Computed values

- Ag₁₂PbHg₆Ge₅S₂₄ (#1): r²SCANh magnetic moment 0.00 μ_B/atom
- KNaSbOF₅ (#90): r²SCAN volume 16.4 Å³ per atom
- Sc₂Ga₅IrO₁₂ (#2): r²SCAN volume 11.3 Å³ per atom
- Ni₅Rh₂Ga (#123): r²SCAN volume 11.9 Å³ per atom